Crystal; Symmetry; Case; Functional; Remark; Result
Sc-doped antipolar orthorhombic Pbca HfO₂ with 12.5% Sc on the cation sites and 3.12% charge-compensating O vacancies on the O sites; -; εxx = εyy = 0% referred to the polar phase's (111) plane, this phase's own lowest-energy orientation, one SQS realization, Hf₂₈Sc₄O₆₂; HSE06 on r²SCAN+rVV10 geometries; not checked against measurements; "highest occupied electronic level measured from that of the polar Pca2_1 film, with energies lined up at the anions -0.11 eV; lowest unoccupied level relative to that of the polar Pca21 film, aligned at the anions -0.15 eV"
silicon (100)-(2×1) surface with one OH group and one hydrogen atom per dimer and the groups lined up on one side of the row; -; band of the antisymmetric Mo-O stretch of O bonded to Mo (one mode per cell) at the reacting site after the step O-H* + O-MoO2Cl* → (O)2MoO2* + HCl (earlier: MoO2Cl2 binds at O-H and loses Cl as HCl), cell covering 1.2 square nanometres; DFT (PBEsol); "not checked against measurements; the product may have lower forms"; infrared intensity I⊥ (per cell, field perpendicular to the surface plane) 59 km/mol
wet-etch step in which aqueous HF₂⁻ and NH₄⁺ together break the Ge-Si bond of the SiGe model Ge(OH)₃-SiH₃; -; 3 further explicit H2O molecules, [etchant] 1 M, preassociated, second alternative path, associative pathway; PBE0-D3(BJ)/SMD//B3LYP-D4; "this method missed its lab check; a structure keeps a stray imaginary mode; ωB97M-V's barriers for Ge and SiGe are far above those from measured etch rates"; Gibbs free energy barrier at 25 °C (largest rise from the reactants or any preceding minimum) 160.7 kJ/mol
Ir; Fm3̄m; W randomly substituted for Ir, defect-to-lattice-site ratio 2.9:100; DFT (PBEsol); -; "RMS atomic displacement from lattice sites 0.02 Å; largest principal lattice strain in any cell vs. the perfect crystal at the same volume (±2 points) 0.1 %"
rutile GeO2; P42/mnm; Be on Ge's site; G0W0 from r²SCAN + r²SCAN relaxation energies; "may be too deep; the host's gap may be too narrow; the carriers probably lie mostly on the host's atoms; not converged with the cell's size; not checked against measurements"; "(0/-) level relative to the valence band maximum 0.79 eV; (-/2-) level relative to the valence band maximum 0.99 eV"
monoclinic Ga₂O₃; -; sulfur incorporated on the oxygen sublattice (S_O), charge +4, on the O site with 3 Ga at 1.84 to 1.94 Å, atom: O with 1 S at 1.58 Å and 1 Ga at 1.98 Å, 1.6 Å from the defect; r2SCAN meta-GGA; metastable, as the same atoms form a lower defect; "ground-state Bader charge of O -1.28 e; change in O Bader charge relative to the perfect crystal 0.02 e"
interstitial C at the coincidence interface of C54 TiSi2(001) with N-terminated wurtzite AlN(000-1); -; solute density one per 0.79 nm², 4:9 coincidence cell, 0.1° rotation, AlN strained by 2.5% and 1.9%, cell setting with a shortest and c longest; r2SCAN meta-GGA; "this method missed its lab check; an idealized interface, with no sites tried inside the AlN; the fracture surfaces are metastable; the conductor would break within itself first; includes a transfer of charge that parted faces wouldn't have"; "Rice-Wang embrittlement energy per solute atom, signed negative for embrittlers and positive for cohesion enhancers, solute ending up on the AlN fracture surface -0.59 eV; solute effect on work of separation, ΔW_sep per unit area, solute on the AlN cleavage surface -0.12 J/m^2"
one adsorbed Nb atom on an Pt(111) substrate; -; -; transition-state theory on PBEsol with r²SCAN+rVV10's prefactor; the same calculation in r2SCAN+rVV10 missed its lab check on barriers; "single-path hopping rate in the most favorable direction at 25 °C 1.4e+08 s⁻¹; single-path hopping rate in the most favorable direction at 100 °C 1.1e+09 s⁻¹; single-path hopping rate in the most favorable direction at 250 °C 1.2e+10 s⁻¹; single-path hopping rate in the most favorable direction at 400 °C 4.4e+10 s⁻¹"
wurtzite GaN; -; vacant gallium site complexed with indium incorporated on the gallium sublattice (Vac_Ga–In_Ga), charge -1, spin 1, about Cs symmetry, nucleus: Ga with 4 N at 1.92 to 1.95 Å, 1.93 Å from the atom with the most spin, mean of 2 alike; PBEsol on HSE06 geometries; the sign means little, as η is near 1; e²qQ/h for ⁶⁹Ga -9.63 MHz
F on N's site with added H near the interface of Si3N4 on the polar faces of GaN; -; d = 1.2 Å into GaN, interface 1: Ga-polar GaN(0001)/Si₃N₄; r2SCAN meta-GGA; "one site in one model; not checked against measurements"; ΔEb (positive if bound) with respect to H_i 4.9 Å deep in the GaN, EF = E_CBM(GaN) 1.39 eV
monoclinic O₂Zr; P2₁/c; titanium incorporated on the zirconium sublattice complexed with germanium incorporated on the zirconium sublattice (Ti_Zr–Ge_Zr), charge +1, spin 1/2, about C1 symmetry, nucleus: Zr with 7 O at 2.02 to 2.32 Å, 2.23 Å from the atom with the most spin; r²SCAN on HSE06 geometries; "a lower, rearranged state exists; the isotropic part is numerically unsure by about 3 MHz; the isotropic part lacks core polarization; in a test radical the isotropic part was over 25% off the all-electron value"; ⁹¹Zr isotropic hyperfine coupling constant 6.76 MHz
isolated Zn adatom at a close-packed step edge of Ta(110); -; -; transition-state theory on r²SCAN+rVV10 with PBEsol's prefactor; "this method missed its lab check on barriers; the program warned about an electronic state; the slab's magnetism may be an artefact"; "step-down hop rate per path at 25 °C 14000 s⁻¹; step-down hop rate per path at 100 °C 580000 s⁻¹; step-down hop rate per path at 250 °C 4e+07 s⁻¹; step-down hop rate per path at 400 °C 4.3e+08 s⁻¹"